Calculated properties

formula; space group; system; functional; remark; result
PtLi; P-6m2, no. 187; -; BLYP; -; "average vF 8.424 10⁵ m/s; orientationally averaged unscreened plasma frequency 6.672 eV; intraband plasma energy for polarisation parallel to the basal plane 7.876 eV; c-axis unscreened plasma energy 3.082 eV; product of resistivity and electron mean free path, averaged over directions 9.868 10⁻¹⁶ Ω m²; in-plane ρ0 × λ (⊥ c) 7.179 10⁻¹⁶ Ω m²"
TaGa3; I4/mmm; -; DFT (LDA); doubtful; average vF 3.767 10⁵ m/s
AlTa; Pm-3m, no. 221; -; DFT-PBEsol; doubtful; average vF 4.168 10⁵ m/s
dicobalt phosphide (Co2P); Fm-3m, no. 225; -; DFT-PBE; -; "average vF 4.818 10⁵ m/s; VRH shear modulus G 108.5 GPa; Hill-averaged Young's modulus 280.0 GPa; elastic stiffness c11 425.2 GPa; elastic stiffness c12 121.0 GPa; elastic stiffness c44 86.33 GPa"
CsCl-type AgSc; -; -; DFT-PBEsol; doubtful; average vF 4.494 10⁵ m/s
hcp lanthanum metal; -; biaxially strained by -0.75% in the (10-10) plane; DFT-r2SCAN; doubtful; average vF 3.110 10⁵ m/s
TiGe; P63/mmc; -; WC; doubtful; average vF 3.077 10⁵ m/s
B2 PdBe; Pm-3m, no. 221; -; DFT (LDA); doubtful; average vF 6.075 10⁵ m/s